Computed values

TiV2Mo (F-43m), (110) surface, 4.3 Å film | HSE06 (remark: doubtful: it includes the strain energy of another functional's geometry) | surface energy: 2.41 J/m2
full-Heusler VCo2Ga, (110) surface, 6.0 Å film | SevenNet-0 (machine-learned potential) | surface energy: 1.69 J/m2